{"compound": "tetragonal PrIrIn₅ intermetallic", "space_group": "No. 123", "method": "r²SCAN", "n(In 5p) per atom summed over filled states": 1.9, "indium 5p band centre (filled states only, Fermi level at zero) [eV]": -3.31}
{"compound": "hexagonal LiHoSn intermetallic", "space_group": "No. 186", "method": "r²SCAN", "n(Ho 5d) per atom summed over filled states": 2.0, "holmium 5d band centre (filled states only, Fermi level at zero) [eV]": -1.88, "n(Sn 5s) per atom summed over filled states": 1.4, "tin 5s band centre (filled states only, Fermi level at zero) [eV]": -7.31, "n(Sn 5p) per atom summed over filled states": 3.5, "tin 5p band centre (filled states only, Fermi level at zero) [eV]": -1.86}
{"compound": "monoclinic lithium chromium chloride Li₂CrCl₄", "space_group": "No. 15", "method": "r2SCAN+U", "n(Cr 3d) per atom summed over filled states": 4.6, "centre of gravity of the occupied Cr 3d states with respect to the top of the valence band [eV]": -1.82, "n(Cl 3p) per atom summed over filled states": 5.6, "centre of gravity of the occupied Cl 3p states with respect to the top of the valence band [eV]": -3.67}
{"compound": "Sr3Mg3In8", "space_group": "Immm", "method": "r²SCAN", "n(In 5s) per atom summed over filled states": 1.3, "indium 5s band centre (filled states only, Fermi level at zero) [eV]": -5.73, "n(In 5p) per atom summed over filled states": 2.6, "indium 5p band centre (filled states only, Fermi level at zero) [eV]": -2.56}
{"compound": "tetragonal BeZnSi₂N₄", "space_group": "No. 82", "method": "r²SCAN", "n(Zn 3d) per atom summed over filled states": 9.9, "centre of gravity of the occupied Zn 3d states with respect to the top of the valence band [eV]": -4.93, "n(Si 3p) per atom summed over filled states": 1.1, "centre of gravity of the occupied Si 3p states with respect to the top of the valence band [eV]": -4.55, "n(N 2p) per atom summed over filled states": 4.5, "centre of gravity of the occupied N 2p states with respect to the top of the valence band [eV]": -3.14}
{"compound": "monoclinic LaSO₅H", "space_group": "No. 14", "method": "r²SCAN", "n(La 5d) per atom summed over filled states": 1.1, "centre of gravity of the occupied La 5d states with respect to the top of the valence band [eV]": -3.22, "n(La 4f) per atom summed over filled states": 0.2, "centre of gravity of the occupied La 4f states with respect to the top of the valence band [eV]": -1.97, "n(H 1s) per atom summed over filled states": 0.3, "centre of gravity of the occupied H 1s states with respect to the top of the valence band [eV]": -4.60}
{"compound": "α-WB", "space_group": "I41/amd", "method": "r²SCAN", "n(W 5d) per atom summed over filled states": 4.9, "tungsten 5d band centre (filled states only, Fermi level at zero) [eV]": -4.41, "n(B 2p) per atom summed over filled states": 2.5, "boron 2p band centre (filled states only, Fermi level at zero) [eV]": -6.23}
{"compound": "RuPt4", "space_group": "R-3m", "method": "r²SCAN", "n(Ru 4d) per atom summed over filled states": 7.1, "ruthenium 4d band centre (filled states only, Fermi level at zero) [eV]": -3.08, "n(Pt 5d) per atom summed over filled states": 8.9, "platinum 5d band centre (filled states only, Fermi level at zero) [eV]": -3.64}
{"compound": "C12H10O4PbS2", "space_group": "C2/c", "method": "r2SCAN+rVV10", "n(C 2p) per atom summed over filled states": 2.5, "centre of gravity of the occupied C 2p states with respect to the top of the valence band [eV]": -5.71, "n(O 2p) per atom summed over filled states": 4.1, "centre of gravity of the occupied O 2p states with respect to the top of the valence band [eV]": -4.89, "n(S 3p) per atom summed over filled states": 4.3, "centre of gravity of the occupied S 3p states with respect to the top of the valence band [eV]": -2.27}
{"compound": "rhombohedral Ca₃Mg₂Ni₇ intermetallic", "space_group": "No. 166", "method": "r²SCAN", "n(Ni 3d) per atom summed over filled states": 9.0, "nickel 3d band centre (filled states only, Fermi level at zero) [eV]": -1.56}
{"compound": "tetragonal PdPt₁₅Cu₄ intermetallic", "space_group": "No. 123", "method": "r²SCAN", "n(Pd 4d) per atom summed over filled states": 9.3, "palladium 4d band centre (filled states only, Fermi level at zero) [eV]": -2.79, "n(Pt 5d) per atom summed over filled states": 9.0, "platinum 5d band centre (filled states only, Fermi level at zero) [eV]": -3.41, "n(Cu 3d) per atom summed over filled states": 9.7, "copper 3d band centre (filled states only, Fermi level at zero) [eV]": -2.29}
{"compound": "monoclinic Pd₈Te₂Se", "space_group": "No. 12", "method": "r²SCAN", "n(Se 4p) per atom summed over filled states": 4.3, "selenium 4p band centre (filled states only, Fermi level at zero) [eV]": -4.95}
{"compound": "Ba4PtF", "space_group": "Cmcm", "method": "r²SCAN", "n(Ba 5p) per atom summed over filled states": 6.0, "barium 5p band centre (filled states only, Fermi level at zero) [eV]": -14.46, "n(Pt 5d) per atom summed over filled states": 9.5, "platinum 5d band centre (filled states only, Fermi level at zero) [eV]": -2.96, "n(F 2p) per atom summed over filled states": 5.7, "fluorine 2p band centre (filled states only, Fermi level at zero) [eV]": -6.90}
{"compound": "triclinic gadolinium niobium oxide Gd₃NbO₇", "space_group": "No. 2", "method": "r²SCAN", "n(O 2p) per atom summed over filled states": 4.9, "centre of gravity of the occupied O 2p states with respect to the top of the valence band [eV]": -2.09}
{"compound": "tetragonal zirconium(IV) silicate (ZrSiO₄)", "space_group": "No. 141", "method": "r²SCAN", "n(Zr 4d) per atom summed over filled states": 1.7, "centre of gravity of the occupied Zr 4d states with respect to the top of the valence band [eV]": -3.42, "n(Si 3p) per atom summed over filled states": 0.8, "centre of gravity of the occupied Si 3p states with respect to the top of the valence band [eV]": -4.14, "n(O 2p) per atom summed over filled states": 5.0, "centre of gravity of the occupied O 2p states with respect to the top of the valence band [eV]": -2.55}
{"compound": "orthorhombic Ga₂BaB₂O₇", "space_group": "No. 63", "method": "r²SCAN", "n(B 2p) per atom summed over filled states": 1.1, "centre of gravity of the occupied B 2p states with respect to the top of the valence band [eV]": -4.51, "n(O 2p) per atom summed over filled states": 5.0, "centre of gravity of the occupied O 2p states with respect to the top of the valence band [eV]": -2.29}